Calculated properties

H_i close to the Si(001)–Si2N2O boundary, 1.3 Å into the Si from interface 2, bonded to 2 Si at charge +1, bonded to 1 Si at charge -1 by HSE (remark: one site in one model; a metastable level; this method missed its lab check) -> Fermi level above the amorphous Si2N2O VBM at which charge states 0 and -1 have equal formation energy 2.35 eV, E_CBM(a-Si2N2O) − ε(0/-1) 2.66 eV